Computed values

- Tl4TeO5 in P-1, no. 2: r2SCAN+rVV10 hole effective mass in the heaviest direction 1.83 m_0, hole density-of-states effective mass 1.08 m_0, vertical energy spacing from the valence band edge to the next band below 0.66 eV, smallest separation ΔE_min to the next band for near-edge hole states 0.52 eV
- GdFe2Si2 in I4/mmm, no. 139: r2SCAN+rVV10 largest atom-resolved magnetic moment 7.08 μB, μ_0M 1.80 T, Fermi-level spin polarization magnitude 25 %, FM stabilisation energy against the most favourable competing order 11 meV per magnetic atom
- RbAlF4 in P4/mmm, no. 123, element: Al: r²SCAN electric field gradient V_zz at the Al site -2.65 10²¹ V/m², aluminum quadrupole asymmetry parameter 0.00, C_Q(²⁷Al) 9.40 MHz, highest ²⁷Al NQR frequency 2.82 MHz
- Rh2MnSi in Pmma: r²SCAN modulus of rigidity (G) 65 GPa, E 175 GPa
- Cs9Ni8O17 in P-1: r²SCAN mass density 4.23 g/cc, ΔE vs. competing phases 30 meV/atom, cohesive energy per atom 3.98 eV atom⁻¹
- V2OCl2 in P-6m2, no. 187: r2SCAN+rVV10 atomic volume 16 A^3/atom
- InSBr in P21/c: r²SCAN atomic volume 28 A^3/atom
- KClF2 in P4/mmm, no. 123: r2SCAN+rVV10 formation enthalpy -1.8 eV atom⁻¹
- Zr2N2S in P6_3/mmc, no. 194: HSE computed E_g^dir 2.63 eV
- ThPtSn in F-43m: r2SCAN+rVV10 mass density 11.65 g/cc, ΔE vs. competing phases -91 meV/atom, cohesive energy per atom 6.42 eV atom⁻¹
- Rb3KAs2O5 in Cm, no. 8: an optimally tuned hybrid (PBE-based, with a spin-orbit correction) computed lowest direct band gap minus fundamental band gap from the optimally tuned hybrid 0.05 eV
- Ti2MoB4 in Pmm2, no. 25: r²SCAN computed band gap 0.0 eV
- TiReB4 in P6_3mc, no. 186: GGA-PBE modulus of rigidity (G) 215.5 GPa, E 513 GPa
- RbAuI2 in I-42d: GGA-PBE atomic volume 64 A^3/atom
- SrPt in Fm-3m: r²SCAN magnetization M 0.0 μB per atom
- Ba3PCl3 in Pm-3m, no. 221: HSE computed E_g^dir 1.64 eV
- LiCd2AlO4 in I-4, no. 82: r2SCANh formation enthalpy -2.0 eV atom⁻¹
- Na6Si2O6(O2) in P1, no. 1, compare: mixture: GGA-PBEsol PBEsol band gap 2.49 eV
- Eu2(CN2)Cl2 in C2/m: r²SCAN magnetization M 2.0 μB per atom
- RbNa(NO3)2 in P-6m2: r²SCAN formation enthalpy -1.0 eV atom⁻¹
- Fe2Mo3O12 in R32, no. 155: r2SCAN+U mass density 3.44 g/cc
- Ti2HgH2 in I4/mmm, no. 139: rev-vdW-DF2 atomic volume 12 A^3/atom
- Na3CoO3 in P-1, no. 2: r²SCAN largest atom-resolved magnetic moment 2.67 μB, μ_0M 0.00 T, FM stabilisation energy against the most favourable competing order -2 meV per magnetic atom
- Sc2RuSn in Fm-3m: a learned potential, on a structure that the potential relaxed and DFT didn't MLIP-relaxed volume (no DFT relaxation) 18.76 A^3/atom, E_f (MLIP energy and geometry, not DFT-relaxed) -0.572 eV atom⁻¹, ML-potential decomposition energy (negative if stable, structure relaxed by the potential and not by DFT) 105 meV/atom
- příbramite (CuSbSe2): r2SCAN+rVV10 mass density 6.07 g/cc, ΔE vs. competing phases -9 meV/atom, cohesive energy per atom 3.33 eV atom⁻¹
- Cs2CoMn2Se4 in C222, no. 21: GGA-PBE mass density 4.82 g/cc, ΔE vs. competing phases 39 meV/atom, cohesive energy per atom 3.46 eV atom⁻¹
- Pu2C3-type Lu2C3: r²SCAN atomic volume 13 A^3/atom
- MgPt2Bi in Fm-3m, no. 225: r²SCAN formation enthalpy -0.4 eV atom⁻¹
- Mo2Ru6H3 in P-3m1: GGA-PBE modulus of rigidity (G) 184 GPa, E 457 GPa
- Li5Pt2 in R-3m, no. 166: r²SCAN magnetization M 0.0 μB per atom
- Na2Sn3O7 in C2/m, no. 12: DD-r2SCANH with spin-orbit coupling computed band gap 5.5 eV
- AuTe2Cl in Cmcm, no. 63: r2SCAN+rVV10 formation enthalpy -0.3 eV atom⁻¹